DFT (r2SCAN) run on VRu2P [Cmcm] finished: ρλ figure of merit along the worst transport axis = 40.9 ×10⁻¹⁶ Ω m²
DFT (r2SCAN) run on KPtO3 [R-3] finished: NN Pt–O separation = 1.99 angstrom, NN K–O separation = 2.55 angstrom
hybrid DFT (HSE06) run on Cs2Bi(CO3)2 [C2/m] finished: calculated minimum direct band gap = 2.14 eV, calculated band gap including spin-orbit coupling = 1.78 eV
DFT (r2SCAN) run on CaYPt2Ga4 [Amm2] finished: mean atomic volume = 19 A^3/atom
r2SCAN+U run on LiMoO2 [C2/m] finished: shear modulus G = 42.8 GPa, E = 113 GPa, Poisson's ratio = 0.32, crystal density = 5.53 g/cm³, incompressibility K = 101 GPa, Ranganathan–Ostoja-Starzewski anisotropy index = 1.1
DFT (r2SCAN) run on CuRhO2 [P63/mmc] finished: effective mass of electrons = 0.61 m₀
DFT (r2SCAN) run on ThRu2GeSi [I4mm] finished: magnitude of the Ru quadrupole coupling constant = 19.8 MHz, position of the highest-frequency peak in the ruthenium NQR spectrum = 5.46 MHz, main component Vzz of the EFG tensor at Ge = 4.12 ×10²¹ V/m², quadrupole asymmetry parameter for germanium = 0.00, magnitude of the Ge quadrupole coupling constant = 19.5 MHz, position of the highest-frequency peak in the germanium NQR spectrum = 3.25 MHz
DFT (r2SCAN) run on YSc2Ru [Immm] finished: average QTAIM atomic volume of Y = 21.4 Å3, average QTAIM atomic volume of Sc = 16.1 Å3, average QTAIM atomic volume of Ru = 36.0 Å3
hybrid DFT (HSE06) run on CaTi5O11 [Pnma] finished: calculated minimum direct band gap = 4.50 eV, calculated band gap including spin-orbit coupling = 4.17 eV
DFT (r2SCAN) run on Eu3Ga2P4 [C2/c] finished: real relative permittivity (n² − k²) at 633 nm = 11, imaginary permittivity ε″ at 633 nm = 3.2
DFT (r2SCAN) run on V8W3Al [R3m] finished: CIELAB lightness = 82, color coordinate a* = -2, color parameter b* = 3, CIELAB chroma C* = 3
DFT (r2SCAN) run on BaMg2F8 [C2/m] finished: formation energy from the elements = -3.2 eV/atom